Task: estimate the hybrid DFT (HSE06) result for Cl_O in an amorphous HfO2/amorphous SiO2 stack between TiN(001) electrodes with 1.7 excess O per nm² (11.3 Å from the electrode's outer plane at interface 1 (with the amorphous HfO2) and 0.9 Å from the boundary between the oxides, in the amorphous HfO2, at a site bonded to 3 Hf, 8.6×10¹³ per cm²) (remark: one site in one model; another charge is nearly as low).
Answer: charge state at the electrode's Fermi level 0.00 e, number of Bader electrons that the electrode gains from the defect -0.03, length of the Cl atom's shortest bond, to Hf 2.600 Å and Bader charge of the Cl atom -0.74 e

Q: What does LAK give for Si on Hf's site in a stack of monoclinic HfO2(010) between Mo(110) electrodes with 5.6 more O per nm² (10.6 Å from the electrode's outer plane at interface 2, in the monoclinic HfO2, at a site bonded to 7 O, 9.4×10¹³ per cm²) (remark: one site in one model)?
A: The charge state at the electrode's Fermi level is 0.00 e, the number of Bader electrons that the electrode gains from the defect is 0.01 and the Bader charge of the Si atom is 3.32 e.